Calculated properties

* rhombohedral LuAl(BO₃)₂ (R3̄): r2SCAN meta-GGA mean atomic volume 9.5 Å^3/atom
* orthorhombic CsNbTe₃ (C222₁): r²SCAN+rVV10 mean atomic volume 35.5 Å^3/atom